Simulation summary

| crystal | system | functional | remark | Bader charge of the Ir atom (defect charge 0) [e] |
|---|---|---|---|---|
| YAG (Al5Y3O12) | iridium dopant on an yttrium site | r²SCAN | this charge state isn't settled | 1.42 |